TiMoN₂ [P6̄m2, hexagonal] was studied in PBEsol, where its electronic density of states near the Fermi level (within about 0.2 eV) equals 0.579 states/eV per atom, its mean Fermi speed equals 2.711 10⁵ m/s, its G_Hill equals 174.8 GPa, its Hill Young's modulus EH equals 445.8 GPa, its stiffness matrix element C11 equals 583.5 GPa and its stiffness matrix element C12 equals 214.0 GPa.
Within PBE, rock-salt ScSb is found to have an electronic density of states near the Fermi level (within about 0.2 eV) of 0.180 states/eV per atom and a mean Fermi speed of 6.874 10⁵ m/s.
cubic NbC was studied in RPBE, where its electronic density of states near the Fermi level (within about 0.2 eV) equals 0.377 states/eV per atom, its mean Fermi speed equals 7.913 10⁵ m/s, its orientationally averaged unscreened plasma frequency equals 7.358 eV and its ⟨ρλ⟩ (orientational average) equals 7.287 10⁻¹⁶ Ω m².
Within PBEsol, Sr₂PbO₃ [Immm, orthorhombic] is found to have an electronic density of states near the Fermi level (within about 0.2 eV) of 0.139 states/eV per atom, a G_Hill of 42.04 GPa, a Hill Young's modulus EH of 106.5 GPa, a Poisson's ratio (Hill) of 0.267, a longitudinal wave speed cL in a polycrystal of 4.380 km s⁻¹ and a polycrystalline transverse sound velocity of 2.468 km s⁻¹.
Ta₂Mo₂CN [I4̄m2, tetragonal] was studied in WC, where its electronic density of states near the Fermi level (within about 0.2 eV) equals 0.451 states/eV per atom.
Within LDA, HgZnP [F-43m] is found to have an electronic density of states near the Fermi level (within about 0.2 eV) of 0.565 states/eV per atom and a mean Fermi speed of 6.989 10⁵ m/s.
Within PBEsol, L11 PtCu [R-3m] (+3% biaxial strain in the (0001) plane, other dimensions held) (remark: doubtful) is found to have an electronic density of states near the Fermi level (within about 0.2 eV) of 0.485 states/eV per atom.
Within r2SCAN, AuCu3-type YPt₃ (+2% (001) biaxial strain) is found to have an electronic density of states near the Fermi level (within about 0.2 eV) of 0.677 states/eV per atom, a mean Fermi speed of 4.138 10⁵ m/s, an orientationally averaged unscreened plasma frequency of 4.881 eV, an unscreened plasma energy in the basal plane of 4.788 eV, a c-axis Drude plasma frequency of 5.061 eV and a ⟨ρλ⟩ (orientational average) of 11.38 10⁻¹⁶ Ω m².